DFT results

r2SCAN+rVV10 predicts that Bi12 Hf9 Te16 in P-3 has a shear modulus of 10 GPa and a Young's modulus E of 28 GPa.

GGA-PBEsol predicts that Er1 Pt1 in P63/mmc has a shear modulus of 41 GPa and a Young's modulus E of 110 GPa.

r2SCAN meta-GGA gives Ag2 Ba3 O5 Te2 Y2 in Cmc21 a shear modulus of 32 GPa and a Young's modulus E of 84 GPa.

r2SCAN meta-GGA predicts that Ge1 Si7 Zr8 in P21/m has a shear modulus of 96 GPa and a Young's modulus E of 236 GPa.

DFT-LDA predicts that C3 Mg2 N7 Sc2 Zr6 in Cmmm has a shear modulus of 178 GPa and a Young's modulus E of 428 GPa.

r2SCAN meta-GGA predicts that As1 Fe1 Se1 in P21/c has a shear modulus of 112 GPa and a Young's modulus E of 263 GPa.

r2SCAN meta-GGA predicts that C12 Ca3 N8 Sr1 Zr16 in R-3m has a shear modulus of 151 GPa and a Young's modulus E of 362 GPa.

r2SCAN meta-GGA gives Al2 Ge2 Mg2 O9 in P-3c1 a shear modulus of 108 GPa and a Young's modulus E of 274 GPa.